Q: What does vdW-DF2 give for rhombohedral ordered Mg₀.₅Zn₀.₅Ti₂Ag in R3̄m, rhombohedral?
A: The net magnetic moment μ is 0.3 μB per atom.

Task: estimate the DFT (LDA) result for CsPbCO3H in P-6m2 (at 3 GPa).
Answer: conduction-band effective mass 0.09 m0